Task: estimate the r2SCAN+D3(BJ)-ATM+SOC result for C₁₂H₆S₆ in C2/c (on the lattice of C12H6Se6) (remark: doubtful).
Answer: harmonic average of the effective mass of holes over crystal directions 4.473 m_e

Task: estimate the PET-OMAD-S (machine-learned potential) result for ZrTiAs₂Se₂ in C2/c.
Answer: polycrystalline shear modulus in the Voigt-Reuss-Hill approximation 62.25 GPa, isotropic Young's modulus in the Voigt–Reuss–Hill (VRH) scheme 153.0 GPa, frequency of the highest optical mode at Γ in the computed cell 279.6 cm-1, ΔE relative to the Imm2 configuration 3.141 meV atom⁻¹, Poisson's ratio (Hill) 0.229 and polycrystalline longitudinal elastic wave velocity vl 5.182 km/s

Task: estimate the rev-vdW-DF2 result for Ge2SSe3 in Pm.
Answer: near-Fermi-level density of states (DOS, window half-width ≈ 0.2 eV) 0.285 states/eV per atom

Task: estimate the BLYP result for the yttrium manganese boride YMn₂B₆ in Immm.
Answer: near-Fermi-level density of states (DOS, window half-width ≈ 0.2 eV) 0.449 states/eV per atom, spin polarisation near the Fermi level -6.78 % and maximum site-projected spin moment 0.828 μB

Q: What does PET-OMat-S (machine-learned potential) give for Ti₃NbCN₂ in Imm2?
A: The average volume per atom is 11.5 Å³/atom.

Q: What does r2SCAN+rVV10 give for the cobalt nickel chloride CoNiCl₆ in P3̄1m (+2% uniaxial strain along [0001])?
A: The calculated energy band gap is 0.00 eV.

Q: What does PET-OMat-S (machine-learned potential) give for LaCr₂SiGeC in P4mm (remark: without LO-TO splitting)?
A: The highest phonon wavenumber at q = 0 (without LO–TO splitting) is 500 cm-1.

Task: estimate the DFT-r2SCAN result for PtAuPb2 in P-3m1.
Answer: average volume per atom 24.0 Å³/atom